DFT results

Within optB88-vdW//rev-vdW-DF2, the reaction Mo(PF3)6(g) + 2 SiH3CH3(g) → MoSi2(s) + 6 PF3(g) + 2 H2(g) + 2 CH4(g) (remark: this method missed its lab check, putting depositions too far uphill) is found to have a ZPE-uncorrected reaction energy (electronic energies only) of 1.30 eV, a Gibbs reaction energy at 200 °C, all gases at 1 bar each of -3.90 eV, a Gibbs reaction energy at 300 °C, all gases at 1 bar each of -4.90 eV and a Gibbs reaction energy at 400 °C, all gases at 1 bar each of -5.88 eV.
Within r2SCAN, a Zn atom (bonded to 4 O; 3.86 Å from the defect) at an O vacancy holding one H (charge +1; as H on metal; the missing O was bonded to 3 Ga; nearest metals Ga at 1.9 Å, Ga at 2.3 Å, Ga at 2.3 Å, Zn at 2.5 Å and Ga at 3.4 Å) in amorphous In-Ga-Zn oxide (In:Ga:Zn = 1:2:1) (remark: such values missed their lab check; a learned potential made the glass) is found to have an electric quadrupole interaction constant C_Q(⁶⁷Zn) of 26.4 MHz and a quadrupole asymmetry parameter η of 0.69.
Within transition-state theory on ωB97M-V//r2SCAN+rVV10, the reaction Ge-H* + SiH4 → Ge-SiH3* + H2 on Ge(100)-(2×1), with one H on each dimer atom (1.28 nm² cell, gas at 10 Pa) (remark: r2SCAN+rVV10 missed its lab check on sticking probabilities; other bonds change too) is found to have an activation energy for reaction out of the adsorbed state from the Arrhenius equation at 250 °C of 2.22 eV, a common logarithm of the forward reaction rate coefficient (per second, from the adsorbed state) at 250 °C of -9.6, a log10 of the rate constant of the reverse reaction in s⁻¹ at 250 °C of -12.5 and a log10 of the reactive sticking coefficient at 250 °C of -21.7.
A Ga atom (neighbours O at 1.89, 1.90, 1.93 and 2.20 Å; H at 1.55 Å; nearest metal Ga at 2.69 Å; 1.55 Å from the defect) at an O vacancy holding one H (charge -1; as H on metal; the missing O was bonded to 3 Ga; nearest metals Ga at 2.1 Å, Ga at 2.2 Å, Ga at 2.3 Å, Ga at 3.1 Å and Ga at 3.7 Å) in non-crystalline In-Ga oxide of metal composition In:Ga = 1:5 was studied in HSE06 ΔSCF on r2SCAN geometries (remark: not checked against measurements; a learned potential made the glass; metals trap two of the electrons, and in HSE06 such forms are almost never as stable as charge +1; includes a lasting rearrangement of the glass; without the cell's charged background, about 0.2 eV higher per unit of positive charge), where its Ga 2p XPS binding energy shift vs. the mean over Ga atoms in the defect-free film equals -0.18 eV.
Within CCSD(T)//ωB97X-D3(BJ), the gas-phase ion-pair formation e⁻ + Si(NMe2)2 → Si(NMe2)⁺ + NMe2⁻ + e⁻ (remark: not checked against measurements) is found to have a reaction threshold energy from thermochemistry at 0 K of 9.48 eV.
gaseous Al(CF3) (name: (trifluoromethyl)aluminium) was studied in CCSD(T)//ωB97X-D3(BJ) (remark: not checked against measurements), where its electron affinity (vertical) equals 0.59 eV, its adiabatic EA equals 0.68 eV and its first VDE of the corresponding monoanion equals 0.73 eV.
Within HSE06, the Sb_Si–C_Si center in Si (charge 0, spin 1/2, about C3v symmetry, nucleus: Sb with 3 Si at 2.57 to 2.58 Å and 1 C at 2.58 Å, part of the defect, 2.58 Å from the atom with the most spin) (remark: the isotropic part lacks core polarization) is found to have a principal component of the ¹²¹Sb hyperfine A tensor with the lowest absolute value of 2894 MHz, an intermediate-magnitude principal value of the ¹²¹Sb hyperfine tensor of 2894 MHz and a ¹²¹Sb principal hyperfine coupling constant of largest magnitude of 3024 MHz.
An O atom (bonded to 2 In and 2 Zn; 3.68 Å from the defect) at an O vacancy holding two H (charge 0; as two H on metals; the missing O was bonded to 2 In and 1 Ga; nearest metals Ga at 1.9 Å, In at 2.0 Å, In at 2.5 Å, Zn at 3.1 Å and Ga at 3.4 Å) in amorphous phase of InGaZnO4 (3 K/ps quench) was studied in LAK on r2SCAN geometries (remark: such values missed their lab check; a learned potential made the glass), where its nuclear quadrupole coupling constant C_Q of ¹⁷O equals -1.46 MHz.
An O atom (bonded to 1 In and 3 Zn; 3.19 Å from the defect) at an O vacancy holding one H (charge +1; as H on metal; the missing O was bonded to 4 Zn; nearest metals Zn at 1.9 Å, Zn at 2.0 Å, Zn at 2.0 Å, Zn at 2.8 Å and Zn at 3.1 Å) in amorphous In-Zn oxide (In:Zn = 1:5) was studied in r2SCAN (remark: not checked against measurements; a learned potential made the glass; without the cell's charged background, about 0.2 eV higher per unit of positive charge; with the core hole its sign may differ), where its initial-state O 1s core-level shift (CLS) from the mean O binding energy in the defect-free film equals -0.26 eV and its initial-state O 1s core-level shift (CLS) from the same atom's binding energy in the pristine structure equals -0.20 eV.
a vacancy of In beside a vacancy of Se in free-standing monolayer InSe was studied in rev-vdW-DF2 (remark: such values missed their lab check), where its transition level ε(+1/+2) measured from the VBM equals -0.82 eV, its transition level ε(+1/+2) measured down from the CBM equals 2.29 eV, its (+2/+1) transition level referenced to vacuum equals -6.98 eV, its transition level ε(0/+1) measured from the VBM equals 0.65 eV, its transition level ε(0/+1) measured down from the CBM equals 0.82 eV and its (+1/0) transition level referenced to vacuum equals -5.51 eV.
Within r2SCAN ΔSCF, a Zn atom (neighbours O at 1.97, 1.98 and 2.02 Å; H at 1.63 Å; nearest metal Zn at 2.63 Å; 1.63 Å from the defect) at an O vacancy holding two H (charge 0; as two H on metals; the missing O was bonded to 1 In and 3 Zn; nearest metals Zn at 1.9 Å, Zn at 2.1 Å, Zn at 2.3 Å, In at 2.6 Å and Zn at 3.1 Å) in amorphous multicomponent oxide with In, Ga and Zn cations in a mole ratio of 1:1:4 (remark: not checked against measurements; a learned potential made the glass) is found to have a Zn 2p XPS binding energy shift vs. the mean over Zn atoms in the defect-free film of 0.32 eV.
Within PBE0-D3(BJ)//ωB97X-D3(BJ), the gas-phase dissociative electron attachment e⁻ + ZrCl4(AsH3) → ZrCl4⁻ + AsH3 (remark: not checked against measurements) is found to have a reaction threshold energy from thermochemistry at 0 K of -1.25 eV.
the gas-phase reaction ZrF3Cl → ZrF2Cl + F was studied in a collision-limit estimate on ωB97M-V//PBE0-D3(BJ) (remark: not checked against measurements), where its log10(k∞,max/s⁻¹) at 200 °C equals -53.5, its log10(k∞,max/s⁻¹) at 300 °C equals -41.2 and its log10(k∞,max/s⁻¹) at 400 °C equals -32.5.
A Hf atom (bonded to 6 O at 1.98 to 2.29 Å; bonded to the added O; 3.0 Å into the monoclinic HfO2(010) from the electrode's outer plane) at interstitial O (2.0 Å into the monoclinic HfO2(010) from the electrode's outer plane) in a stack of TiN(001)/monoclinic HfO2(010)/TiN(001) capacitor with excess oxygen (3.7 atoms/nm²) was studied in LAK ΔSCF on r2SCAN geometries (remark: atoms' shifts narrowly missed their lab check; one small model of the interface; includes a wider rearrangement of the stack; a final state screened by an electron from the metal, up to 1 eV under the poorly screened one; the shift's zero is unsure by a few tenths of an eV; the frozen core made Hf's shifts 21% too large in test molecules), where its Hf 4f XPS chemical shift relative to the average binding energy 3–5.5 Å from the metal electrode in defect-free monoclinic HfO2(010) equals -0.36 eV.
A surface Ru atom (bonded to H, 6 Al and 4 Ru, and to C and In of the adsorbate; 0.2 Å above the adsorbate-free surface's top heavy atom; one of 2 alike) beside intact adsorbed InMe3 on bare RuAl(110) (coverage 1.00 per nm²) was studied in r2SCAN+rVV10 (remark: at best metastable, as a reacted form is lower), where its interatomic distance of the Ru-In bond (substrate to adsorbate) equals 3.00 Å.
Re on Al's site in wurtzite AlN (P63mc) (charge +2, 2 unpaired electrons, no free-carrier scattering, 1e20 defects/cm³) was studied in PBEsol (partly with r2SCAN force constants) + T-matrix and Boltzmann transport (remark: the same calculation in r2SCAN missed its lab check on dopants that give free carriers; the defect's scattering is probably a little low; leaves out scattering by the defect's spin or reorientation), where its mean defect-induced phonon scattering rate at 2 THz equals 100 ns⁻¹, its mean defect-induced phonon scattering rate at 3 THz equals 200 ns⁻¹, its mean defect-induced phonon scattering rate at 4 THz equals 260 ns⁻¹, its mean defect-induced phonon scattering rate at 6 THz equals 81 ns⁻¹, its mean defect-induced phonon scattering rate at 8 THz equals 110 ns⁻¹ and its mean defect-induced phonon scattering rate at 12 THz equals 150 ns⁻¹.